First-principles data

[DFT (PBEsol)] PtSi in amorphous form, liquid-quenched (remark: a learned potential made the glass): typical distance from Pt to the nearest Pt = 2.79 Å, typical distance from Pt to the nearest Si = 2.37 Å, typical distance from Si to the nearest Si = 2.70 Å
[B3LYP-D4/C-PCM] second transition state in the aqueous cleavage of the Si-O bond of Si(OH)2F-OSiH3 (a cluster model of SiO2) by acid hydrolysis with H3O⁺, 1 further explicit water, etchant at 1 mol/L, associative path; at this point: Si-O breaks and H transfer (remark: a structure keeps a stray imaginary mode): Si-O distance (bond to the leaving group) = 2.190 Å, magnitude of the imaginary frequency = 187 cm-1
[HSE06 hybrid DFT] wurtzite AlN with Mg on 16.7% of the cation sites and Ge on 16.7% of the cation sites, stress-free, one quasi-random Al32Mg8Ge8N48 cell, single domain (remark: not checked against measurements): elastic constant C11 = 360 GPa, elastic constant C12 = 129 GPa, elastic constant C13 = 101 GPa, elastic constant C33 = 342 GPa, elastic constant C44 = 107 GPa
[r2SCAN ΔSCF on r2SCAN+rVV10 geometries] O-covered Mo(110) (0.50 ML, threefold sites, 2×1), C atom (bonded to 3 H and C) of intact adsorbed EtCOOH, adsorption density 0.89 nm⁻² (remark: not checked against measurements): core-level C 1s binding-energy shift (relative to C bonded to 3 H and C in gaseous EtCOOH, after adding the adsorbate-free surface's work function) = -0.55 eV, initial-state part of the C 1s shift (relative to C bonded to 3 H and C in gaseous EtCOOH, after adding the adsorbate-free surface's work function) = 1.37 eV, final-state (screening) part of the C 1s shift (relative to C bonded to 3 H and C in gaseous EtCOOH, after adding the adsorbate-free surface's work function) = -1.92 eV